beta-SiB$_{3}$, V$_{B}$ center, Wyckoff position 8h (0, 0.07, 0.73) by r2SCAN with HSE06 band edges (remark: further charges may be stable) => transition level above valence band (+1/-1) 0.46 eV, transition level below conduction band (+1/-1) 1.72 eV